Calculated properties

MnAg2SnTe4 (I-42m) by MACE-MPA-0 (machine-learned potential) => lowest optical phonon at the zone centre (negative if imaginary) 38.90 cm⁻¹
MoN (P6₃/mmc), [0001] axis strained by +1%, remaining dimensions unchanged by DFT (PBEsol) => density of states within about 0.2 eV of the Fermi level 0.380 states/eV per atom, energy relative to the unstrained cell 2.430 meV/atom, uniaxial stress, positive in tension 7.910 GPa